formula & symmetry & functional & theoretical least direct gap [eV] & density [g/cm³] & energy above competing phases [meV/atom] \\
\hline
Al$_{2}$CaC$_{2}$ & P-3m1 & HSEsol & 2.80 & 3.09 & -95 \\